Simulation summary

When I_i in Ni3 Si1 in Pm-3m, cubic (another low site, I takes a site of Si and pushes that atom out, I next to 12 Ni, host Si/Ni displaced off the lattice sites, 0.02 Å from the nearest ideal Si site) is calculated with PBEsol on rescaled r2SCAN geometries (remark: not checked against measurements; the lowest interstitial has a host atom off its site, which may take a high barrier to reach; the whole cell distorts with the interstitial, so it may depend much on the cell's size; the small cell strains the interstitial, raising its energy), the relative energy above the r2SCAN most stable site (I next to 12 Ni, host Ni/Si displaced off the lattice sites), without zero-point energy is 0.07 eV.
We ran PBEsol on rescaled r2SCAN geometries on P_i in Ir1 Si1 in Pnma, orthorhombic (alternative low-energy site, P kicks out a host Si atom and occupies its site, coordinated by 6 Ir and 2 Si, 0.14 Å from the nearest ideal Si position, with host Si displaced off-lattice) (remark: not checked against measurements; the lowest interstitial has a host atom off its site, which may take a high barrier to reach) and found that its energy above the r2SCAN ground-state configuration (P coordinated by 6 Ir and 2 Si, host Si displaced from its lattice position, ZPE not included) is 0.11 eV.
We ran r2SCAN+rVV10 on rescaled r2SCAN geometries on interstitial I in Ni2Al3 in P-3m1 (another low site, I takes a site of Al and pushes that atom out, I next to 5 Ni and 6 Al, host Al displaced off the lattice sites, 0.28 Å from the nearest ideal Al site) (remark: not checked against measurements; the lowest interstitial has a host atom off its site, which may take a high barrier to reach) and found that its energy above the r2SCAN ground-state configuration (I coordinated by 6 Ni and 6 Al, host Al displaced from its lattice position, ZPE not included) is 0.21 eV.
We ran RPBE on rescaled r2SCAN geometries on I_i in Al1 Ru1 in Pm-3m, cubic (another low site, I takes a site of Al and pushes that atom out, I next to 7 Ru and 5 Al, host Al/Ru displaced off the lattice sites, 0.13 Å from the nearest ideal Al site) (remark: not checked against measurements; the lowest interstitial has a host atom off its site, which may take a high barrier to reach; the small cell strains the interstitial, raising its energy) and found that its energy above the r2SCAN ground-state configuration (I coordinated by 8 Ru and 5 Al, host Al displaced from its lattice position, ZPE not included) is 0.19 eV.
We ran RPBE on rescaled r2SCAN geometries on F_i in N3 Nb4 in I4/mmm, tetragonal (additional low-energy F_i geometry, neighbours Nb ×6 and N ×5, nearest pristine-lattice Nb site at 1.90 Å) (remark: not checked against measurements; the lowest interstitial has a host atom off its site, which may take a high barrier to reach) and found that its energy above the r2SCAN ground-state configuration (F coordinated by 6 Nb and 6 N, host N displaced from its lattice position, ZPE not included) is 0.29 eV.